Task: estimate the PBEsol result for IrRu2Si3 (P4/mmm) (remark: without LO-TO splitting).
Answer: highest zone-center phonon 430 cm-1

Task: estimate the evGW@r2SCAN result for Ta2BaAs2O11 (R-3m) ((11-20) biaxial strain, ε = +1.2%).
Answer: calculated smallest direct gap 5.665 eV